DFT results

Q: What does r2SCAN give for KScS2 (R-3m)?
A: The phonon cut-off frequency ν_max is 375 cm-1, the ω_LO,max at Γ is 375 cm-1, the arithmetic mean of the phonon frequencies is 198 cm-1, the T_D derived from the average phonon frequency is 379 K, the largest gap in the phonon spectrum is 0 cm-1 and the E_ZPE is 36.7 meV/atom.

Q: What does r2SCAN give for SrSc3(BO3)4 (R32)?
A: The rms thermal displacement of O atoms parallel to c at 298 K is 0.107 Å and the u_rms,⊥c(O, 298 K) is 0.090 Å.